Computed values

crystal  symmetry  method  result
Pd₄Sn₃Sr₂  Cmce  r2SCAN meta-GGA  average net Bader charge per Sr atom 1.36 e; average net Bader charge per Pd atom -0.77 e; average net Bader charge per Sn atom 0.12 e
C₆H₄Cl₄GaNSTe  P1̄  r2SCAN+rVV10  average net Bader charge per N atom -1.30 e; average net Bader charge per H atom 0.10 e; average net Bader charge per Ga atom 1.65 e; average net Bader charge per C atom 0.06 e; average net Bader charge per Te atom 1.36 e; average net Bader charge per S atom 0.02 e
CuH₄La  P2₁/m  r2SCAN meta-GGA  average net Bader charge per La atom 1.78 e; average net Bader charge per Cu atom 0.25 e; average net Bader charge per H atom -0.51 e
Ca₃MgO₄  P4/mmm  r2SCAN meta-GGA  average net Bader charge per Ca atom 1.51 e; average net Bader charge per Mg atom 1.74 e; average net Bader charge per O atom -1.57 e
Au₁₄CuPd  P4/mmm  r2SCAN meta-GGA  average net Bader charge per Pd atom 0.08 e; average net Bader charge per Cu atom 0.45 e; average net Bader charge per Au atom -0.04 e
AgCsF₅Ni  Imma  r2SCAN+U  average net Bader charge per Cs atom 0.94 e; average net Bader charge per Ag atom 1.15 e; average net Bader charge per Ni atom 1.52 e; average net Bader charge per F atom -0.72 e
CoNi₄W  C2/m  r2SCAN meta-GGA  average net Bader charge per W atom 0.74 e; average net Bader charge per Co atom 0.12 e; average net Bader charge per Ni atom -0.21 e
B₄CrEr  Pbam  r2SCAN meta-GGA  average net Bader charge per Er atom 1.69 e; average net Bader charge per Cr atom 0.89 e; average net Bader charge per B atom -0.65 e
Cl₈MoRbTl₂  P2/m  r2SCAN+U+rVV10  average net Bader charge per Rb atom 0.87 e; average net Bader charge per Tl atom 0.98 e; average net Bader charge per Mo atom 1.81 e; average net Bader charge per Cl atom -0.58 e
MnCu5In2  P4/mmm  r2SCAN meta-GGA  average net Bader charge per Mn atom 0.60 e; average net Bader charge per Cu atom -0.22 e; average net Bader charge per In atom 0.24 e
BaFeIrO₆  P312  r2SCAN+U  average net Bader charge per Ba atom 1.71 e; average net Bader charge per Fe atom 1.93 e; average net Bader charge per Ir atom 2.40 e; average net Bader charge per O atom -1.01 e
Cl₃FrNi  P6₃/mmc  r2SCAN+U+rVV10  average net Bader charge per Fr atom 0.89 e; average net Bader charge per Ni atom 1.16 e; average net Bader charge per Cl atom -0.69 e
Br₃Cs₃I₆Sb₂  P3̄m1  r2SCAN+rVV10  average net Bader charge per Cs atom 0.86 e; average net Bader charge per Sb atom 1.16 e; average net Bader charge per I atom -0.49 e; average net Bader charge per Br atom -0.65 e
NbTa₂Ti₈  C2/m  r2SCAN meta-GGA  average net Bader charge per Ti atom 0.60 e; average net Bader charge per Ta atom -1.68 e; average net Bader charge per Nb atom -1.45 e
Sr3Au4Ge4  Immm  r2SCAN meta-GGA  average net Bader charge per Sr atom 1.45 e; average net Bader charge per Au atom -0.98 e; average net Bader charge per Ge atom -0.11 e
La₅PdSe₈  I4̄  r2SCAN+rVV10  average net Bader charge per La atom 1.81 e; average net Bader charge per Pd atom 0.25 e; average net Bader charge per Se atom -1.16 e
Al₉LaRh₂  I4₁/amd  r2SCAN meta-GGA  average net Bader charge per La atom 1.34 e; average net Bader charge per Rh atom -4.15 e; average net Bader charge per Al atom 0.77 e
Al₆Ga₂Ni  P6̄2m  r2SCAN meta-GGA  average net Bader charge per Ni atom -4.18 e; average net Bader charge per Ga atom -1.85 e; average net Bader charge per Al atom 1.31 e
Y₂O₂Te (yttrium oxytelluride)  P6₃/mmc  r2SCAN meta-GGA  average net Bader charge per Y atom 2.10 e; average net Bader charge per O atom -1.45 e; average net Bader charge per Te atom -1.29 e
C6H13FO5  P21  r2SCAN+rVV10  average net Bader charge per C atom 0.51 e; average net Bader charge per H atom 0.28 e; average net Bader charge per O atom -1.20 e; average net Bader charge per F atom -0.68 e
TcCl2F5  P-1  r2SCAN+rVV10  average net Bader charge per Tc atom 2.68 e; average net Bader charge per Cl atom 0.07 e; average net Bader charge per F atom -0.56 e
LaScTe₃Y  P2₁/m  r2SCAN+rVV10  average net Bader charge per La atom 1.55 e; average net Bader charge per Y atom 1.64 e; average net Bader charge per Sc atom 1.01 e; average net Bader charge per Te atom -1.40 e
IrPdSnZr  F4̄3m  r2SCAN meta-GGA  average net Bader charge per Zr atom 1.75 e; average net Bader charge per Ir atom -1.53 e; average net Bader charge per Pd atom -0.68 e; average net Bader charge per Sn atom 0.46 e
MgNi₆Si₄  P6̄m2  r2SCAN meta-GGA  average net Bader charge per Mg atom 1.67 e; average net Bader charge per Ni atom -0.43 e; average net Bader charge per Si atom 0.23 e